First-principles data

Formula; Symmetry; Case; Functional; Remark; E_form [eV]
Ge10Si5C; P1, No. 1; Vac_Si[0] (site 1 of 5), 32-atom simulation cell, with respect to the elemental phases; rev-vdW-DF2; doubtful: it includes the strain energy of another functional's geometry; 1.92
Fe2ZrO5; Cmcm, No. 63; Vac_O[0] (next to 3 Fe and 1 Zr), 48-atom simulation cell, with respect to the elemental phases; DFT-r2SCAN; -; 4.03
CaCu2Sb2O4Se2; I4/mmm; neutral Se interstitial, 44-atom cell, from the pure elements; DFT (LDA); doubtful: it includes the strain energy of another functional's geometry; 1.08
Ca2PdCuP2; P-6m2, No. 187; O_i[0], 24-atom simulation cell, with respect to the elemental phases; OFR2; doubtful: it includes the strain energy of another functional's geometry; -2.72
Al2Se5; C2/m; neutral Al vacancy, 42-atom cell, Se-rich; DFT (LDA); doubtful: it includes the strain energy of another functional's geometry; 2.40
La2AlSi; Amm2, No. 38; Vac_La[0] (next to 3 Al and 4 Si), 48-atom simulation cell, with respect to the elemental phases; DFT (LDA); doubtful: it includes the strain energy of another functional's geometry; 3.28
Y4RuPt3; P4/mmm, No. 123; Vac_Pt[0] (site 2 of 2), 32-atom simulation cell, with respect to the elemental phases; vdW-DF2; doubtful: it includes the strain energy of another functional's geometry; 2.38
YScCu; P31m; neutral Cu vacancy (3-fold site), 27-atom cell, from the pure elements; PET-MAD-S 1.6 (machine-learned potential); -; 0.95
YV2Al4; I4/mmm; neutral V vacancy, 28-atom cell, from the pure elements; optPBE-vdW; doubtful: it includes the strain energy of another functional's geometry; 2.36
Sr3RuO6; R-3, No. 148; Vac_Sr[0], 40-atom simulation cell, with respect to the elemental phases; r2SCAN+rVV10; doubtful: it includes the strain energy of another functional's geometry; 7.77
WMo3; Pm-3n; neutral Mo vacancy, 32-atom cell, W-rich; DFT-PBEsol; -; 3.74
Be4CoAl; F-43m, No. 216; Be_Al[0], 48-atom simulation cell, with respect to the elemental phases; DFT-PBEsol; -; 0.96
Mg3Pd4Al; I4/mmm, No. 139; Vac_Pd[0], 32-atom simulation cell, with respect to the elemental phases; optB86b-vdW; doubtful: it includes the strain energy of another functional's geometry; 1.73
PtPd4Cu3; Pmma, No. 51; Vac_Cu[0] (site 1 of 3), 32-atom simulation cell, with respect to the elemental phases; DFT-r2SCAN; -; 1.50
Ru3CoNiAl5; P4mm, No. 99; N_i[0], 40-atom simulation cell, with respect to the elemental phases; r2SCAN-L; doubtful: it includes the strain energy of another functional's geometry; 0.97
ScZr4Zn5; P4/mmm, No. 123; Zn_Zr[0] (site 2 of 2), 40-atom simulation cell, with respect to the elemental phases; DFT-PBEsol; -; 0.61